{"formula": "TaSi₅C₆", "sg": "P3m1, No. 156", "xc": "PBEsol", "lowest optical phonon at the zone centre (negative if imaginary) [cm⁻¹]": 32.93}
{"formula": "Ba₂AuP", "sg": "Fm3̄m, No. 225", "xc": "PBEsol", "lowest optical phonon at the zone centre (negative if imaginary) [cm⁻¹]": 63.81, "birefringence (extraordinary less ordinary index)": 0.000}